First-principles data

## Y3LaBa3O9 (space group R3)
r2SCAN+D3(BJ) results
mean high-frequency relative permittivity: 3.912
isotropically averaged refractive index n(λ → ∞): 1.978
double refraction (ne − no): 0.016

## V2YLaO8 (space group I-4m2)
GGA-PBEsol results
mean high-frequency relative permittivity: 4.294
isotropically averaged refractive index n(λ → ∞): 2.072
double refraction (ne − no): 0.217

## SnK2BrI3 (space group Immm)
HLE16 results
remark: doubtful
mean high-frequency relative permittivity: 4.049
isotropically averaged refractive index n(λ → ∞): 2.012

## TlLiNa2I4 (space group Cmmm)
r2SCAN+D3(BJ) results
mean high-frequency relative permittivity: 3.985
isotropically averaged refractive index n(λ → ∞): 1.996